- YInSnBr6 (space group P312): SOGGA average electron effective mass 0.96 m₀
- Li4MgZnCd2As4 (space group I-42m): BEEF-vdW average electron effective mass 0.05 m₀
- AsSe2 (space group C2/m): r2SCAN+rVV10 average electron effective mass 0.25 m₀
- MgAs2 (space group Pna21): GLLB-SC average electron effective mass 0.49 m₀
- Lu3TeSe2H3 (space group R32): SCAN+rVV10 average electron effective mass 0.24 m₀
- SnAu2F8 (space group P-1), sheet, 1 layer: r2SCAN+D3(BJ)-ATM (remark: doubtful) average electron effective mass 2.58 m₀
- In6Al3GaP10 (space group C2): GGA-PBEsol (remark: doubtful: it relaxed to a cell whose proportions differ from the given one's by over 8%) average electron effective mass 0.11 m₀
- Mg5STeSe3 (space group Cm): GGA-PBEsol average electron effective mass 0.19 m₀
- Na2LiRhH6 (space group Fm-3m): GGA-PBEsol average electron effective mass 0.68 m₀
- Tl2PtCl5Br (space group I4mm): r²SCAN average electron effective mass 0.62 m₀
- Ge2TiSiO8 (space group Pmmm): r²SCAN average electron effective mass 0.96 m₀
- Cs3Na3As2 (space group R-3m): r²SCAN average electron effective mass 0.18 m₀
- MgTeMoO6 (space group P2_12_12): r²SCAN average electron effective mass 1.62 m₀
- KSnH (space group P2_1/m): GGA-PBEsol average electron effective mass 0.13 m₀
- Bi3Sb3Se4S2Te3 (space group P1): vdW-DF-C09 average electron effective mass 0.14 m₀
- In2Al2PAs3 (space group Cmm2): rSCAN average electron effective mass 0.11 m₀